Simulation summary

When Cl at the Σ9 (221)[1-10] symmetric tilt grain boundary in bcc Mo (one solute atom per 0.89 nm²) is calculated with r²SCAN (remark: this method missed its lab check), the ΔE_seg for the most stable segregation site, bulk Mo substitutional reference (negative = attractive) is -2.37 eV.